Calculated properties

compound	symmetry	system	functional	calculated largest eigenvalue gap in the neighborhood of the Fermi level [eV]	calculated HOMO-LUMO energy gap ΔE$_{HL}$ [eV]
InAl$_7$P$_2$As$_6$	R3m, no. 160	neutral point defect V$_{Al}$ (site 7 of 7), 48-atom cell	r²SCAN	1.192	0.000